Simulation summary

r2SCAN+rVV10 predicts that Cs5Nb2S4Br9 [Immm] has an effective mass of electrons of 5.40 m_0. r2SCAN gives dmitryivanovite (monocalcium aluminate) an effective mass of electrons of 0.44 m_0. r2SCAN+U predicts that MnTiO₄ [P2/c] has an effective mass of electrons of 4.70 m_0. r2SCAN+rVV10 gives LiTlGa₂Cl₈ [R-3] an effective mass of electrons of 1.40 m_0. r2SCAN+rVV10 gives C₄N₄S₃ [Pbcn] an effective mass of electrons of 8.30 m_0. r2SCAN predicts that K₃Ac₂PuO₆ [C2/m] has an effective mass of electrons of 1.10 m_0. r2SCAN gives PmAgCr₂O₈ [I-4m2] an effective mass of electrons of 1.60 m_0. r2SCAN+rVV10 gives C₁₁H₁₆O₈ [P2₁] an effective mass of electrons of 11.00 m_0.